cubic pyrochlore calcium pyrotantalate, (110)-oriented surface by r2SCAN+rVV10 (remark: may be polar) -> specific surface energy 1.88 J m-2
Be8BCl3F16 (Pmm2), (110) surface by DFT-r2SCAN -> specific surface energy 0.34 J m-2
AlNiHf (Imma), (301)-oriented surface, non-spin-polarized by DFT-r2SCAN -> specific surface energy 2.22 J m-2
OsRe$_3$ScHo (P6$_3$mc), (20$\bar{2}$3)-oriented surface by DFT-r2SCAN -> specific surface energy 2.69 J m-2
Cd$_2$P$_5$ (F$\bar{4}$3m), (110)-oriented surface by DFT-r2SCAN (remark: may be polar) -> specific surface energy 0.78 J m-2
Al$_3$Pt$_6$Ge$_2$Si (P2$_1$), (001)-oriented surface by DFT-r2SCAN -> specific surface energy 1.63 J m-2
BaAg2SnS4 (I222), (001) surface by r2SCAN+rVV10 -> specific surface energy 0.46 J m-2
Ag$_4$SiO$_4$ (silver orthosilicate) (P4$_2$/n), (111)-oriented surface by DFT-r2SCAN -> specific surface energy 0.59 J m-2